Calculated properties

amorphous Ga-Zn mixed oxide with a molar Ga-to-Zn ratio of 2:1, O atom (bonded to 2 Ga and 1 Zn; 2.63 Å from the defect) at an O vacancy with one H 2.5 Å away (charge -1; as H on metal; the missing O was bonded to 2 Ga and 2 Zn; the metals nearest to the vacant site are Zn at 1.6 Å, Ga at 2.1 Å, Ga at 2.2 Å, Zn at 2.4 Å and Ga at 3.6 Å); r2SCAN (remark: such values missed their lab check; a learned potential made the glass; metals trap two of the electrons); nuclear quadrupole coupling constant C_Q of ¹⁷O: 4.58 MHz; electric field gradient asymmetry parameter: 0.08
bare Ru(0001), band of the symmetric C-H stretch of CH3 bonded to three Ru (one mode per cell) at the reacting site after the step SiMe3* → SiMe2* + Me* (earlier: SiMe3(NMe2) dissociates at its bond to NMe2), 1.0 nm² cell; rev-vdW-DF2 (remark: such values missed their lab check in r2SCAN+rVV10; the product may have lower forms); vibrational frequency in the harmonic approximation: 2706 1/cm
(101̄0) surface of AlN capped with one OH on each top-layer Al and one H on each top-layer N, etch step *NH + HF(g) → F (on 1 Al) + *NH-H (HF splitting its H-F bond), 0.93 nm² cell; transition-state theory on r²SCAN+rVV10 (remark: not checked against measurements; the surface is metastable, as it has a lower form); log10 of the reaction rate per free site (s⁻¹) from the gas at 1 Torr and 250 °C: -7.6; log10 of the reaction rate per free site (s⁻¹) from the gas at 1 Torr and 600 °C: -3.7; base-10 logarithm of the forward rate constant in s⁻¹ at 25 °C, with the adsorbed state as the initial state: -17.2; base-10 logarithm of the forward rate constant in s⁻¹ at 250 °C, with the adsorbed state as the initial state: -4.6; base-10 logarithm of the forward rate constant in s⁻¹ at 600 °C, with the adsorbed state as the initial state: 2.1
interstitial H near the β-Ga₂O₃(2̄01)/a-SiO₂ interface, 1.6 Å into the amorphous SiO2 from interface 2, bonded to 1 O at charge +1, bonded to 1 Ga at charge -1; TASK (remark: one site in one model; not converged with the cell's size; its depth differs with its charge; the same calculation in HSE06 missed its lab check); (+1/-1) defect level above EV of β-Ga₂O₃: 3.46 eV